Computed values

At the LDA level, a (010) slab of NbMn (space group No. 65) (6.7 Å film) shows a work function of 4.22 eV.
According to LDA, an Al(i)[0] center in ordered AlP0.75Sb0.25 (space group No. 8) (32-atom cell, from the pure elements) (remark: doubtful: it includes the strain energy of another functional's geometry) has a formation energy of 2.66 eV.
According to PBEsol, rock salt HfC (space group No. 225) has a volume of 12.2 Å³/atom.
At the r²SCAN level, ordered Ta0.5Nb0.5S2 (space group No. 164) (remark: doubtful: it includes the strain energy of another functional's geometry) shows a formation energy of -1.18 eV/atom.
According to r²SCAN, a (100) slab of Cs2S3 (space group No. 36) (15.1 Å film) has a surface energy of 0.20 J/m2.
According to LDA, a Zr(Hf) center in HfTi2NbN4 (space group No. 12) (25% Zr) (remark: doubtful: a reported test of magnetic order or of stability may not show what is said of it) has a density of states within about 0.4 eV of the Fermi level of 0.382 states/eV per atom.
At the rVV10 level, a sheet of MoWTe4 (space group C2/m) (1 layer) shows a formation energy of 0.03 eV/atom.
At the r²SCAN level, a (100) slab of LaRh2B2C (space group No. 139) (7.7 Å film) (remark: doubtful: it includes the strain energy of another functional's geometry) shows a surface energy of 1.87 J/m2.
According to r²SCAN, a (11-20) slab of RuNiGe4 (space group No. 166) (4.1 Å film) has a work function of 4.55 eV.
At the LDA level, WHfMo2S5Se3 (space group No. 6) shows a density of states within about 0.4 eV of the Fermi level of 0.279 states/eV per atom.
At the LAK level, a Te(i)[0] center in WSeTe (space group No. 186) (24-atom cell, from the pure elements) (remark: doubtful: it includes the strain energy of another functional's geometry) shows a formation energy of 5.64 eV.
At the r²SCAN level, P substituting for Ge (site 1 of 3) in SnGe (space group P3m1) (1 in 12) shows a density of states within about 0.4 eV of the Fermi level of 0.172 states/eV per atom.
According to LDA, Si5C2Ge3 (space group Imm2) has a calculated band gap of 0.00 eV.
According to HSE06@PBE, a V(O)[0] center (site 4 of 8) in Ga2Al2GeO8 (space group No. 8) (26-atom cell) has a calculated widest gap near the Fermi level of 4.012 eV and a calculated gap between filled and empty levels of 4.012 eV.
At the HSEsol level, LiMn2InTe4 (space group No. 121) shows a calculated widest gap near the Fermi level of 2.309 eV, a calculated gap between filled and empty levels of 2.309 eV and a largest spin moment on one atom of 4.422 μB.
At the MACE-MPA-0+D3(BJ) (machine-learned potential) level, ThS3 (space group No. 11) shows a shear modulus (Hill average) of 18.57 GPa, a Young's modulus (Hill average) of 49.03 GPa, a highest zone-centre vibration of the computed cell of 447.2 cm⁻¹ and a Poisson's ratio (Hill average) of 0.320.
According to vdW-DF-cx, a (100) slab of IrO2 (space group No. 136) (4.5 Å film) has a density of states within about 0.2 eV of the Fermi level of 0.871 states/eV per atom.
At the PBE level, the (11-20) surface of TiMoC (space group P3m1) (4.5 Å film) shows a density of states within about 0.2 eV of the Fermi level of 0.845 states/eV per atom.
According to PBE, a (11-20) slab of AuCuSn2 (space group No. 164) (4.3 Å film) has a density of states within about 0.2 eV of the Fermi level of 0.511 states/eV per atom.
According to PBEsol, Na4Li2ZnGa2 (space group Cm) has a density of 2.460 g/cm³, a mean distance to the nearest neighbour of 2.779 Å, a lattice constant a of 8.805 Å, a lattice constant b of 5.152 Å, a lattice constant c of 9.760 Å and a β of the conventional cell of 108.7 °.
According to PBE+D3(BJ), an atomically thin sheet of ordered WS1.5Te0.5 (space group No. 31) (1 layer) (remark: doubtful) has an electron affinity of 3.21 eV.
At the r²SCAN level, an In(Si) center (next to 3 Mo, 5 Si and 2 W) in W2MoSi6 (space group No. 69) (1 in 18) shows a substitution energy of 2.32 eV.
At the LDA level, Ti substituting for Sn in AgSnSe2 (space group R-3m) (14.3% Ti) shows a density of states within about 0.4 eV of the Fermi level of 0.286 states/eV per atom.
At the PBE+D3(BJ) level, an atomically thin sheet of As2Se3 (space group No. 12) (1 layer) shows an ionization potential of 5.14 eV.
According to LDA, a (110) slab of FePt2Hg (space group No. 123) (6.1 Å film) has a density of states within about 0.2 eV of the Fermi level of 0.734 states/eV per atom, a spin polarisation near the Fermi level of -59.39 % and a largest spin moment on one atom of 3.309 μB.
According to PBE, the (110) surface of rock-salt SnTe (space group Fm-3m) (6.8 Å film) has a surface energy of 0.40 J/m2.
At the PBE+D3(BJ) level, ordered In0.5Ga0.5S (space group No. 160) shows a bulk modulus of 32 GPa.
According to PBE+D3(BJ), Y substituting for Hf in HfTaS3Se (space group P3m1) (1 in 4) has a density of states within about 0.4 eV of the Fermi level of 0.331 states/eV per atom.
At the PBE level, MnFe2Ni3 (space group No. 47) shows a magnetic moment of 1.47 μB/atom.
At the PET-OMAD-S (machine-learned potential) level, ordered ZnS0.5Te0.5 (space group No. 160) shows a volume of 23.5 Å³/atom.
At the PBE level, Rb2LiAu3 (space group No. 164) shows a density of 6.310 g/cm³, a mean distance to the nearest neighbour of 3.122 Å, a lattice constant a of 4.703 Å, a lattice constant c of 10.56 Å, a mean distance from Rb to its 8 nearest neighbours of 3.686 Å and a mean distance from Li to its 8 nearest neighbours of 3.089 Å.
According to LDA, an atomically thin sheet of PbSnO2 (space group No. 129) (4 layers) has a calculated band gap of 0.79 eV.